Computed values

BaGa (R-3m) (+1.5% uniaxial strain along [11-20]) was studied in DFT (PBEsol), where its volume equals 37.7 Å³ per atom. Within r2SCAN meta-GGA, lead polonide (F-43m) is found to have an electron effective mass of 0.49 electron masses. Within HSE06 hybrid DFT, YAgS2 (P-3m1) is found to have a volume of 21.7 Å³ per atom. Be2Zn3CdSe2S2Te2 (P1) was studied in DFT (PBEsol), where its electron effective mass equals 0.16 electron masses.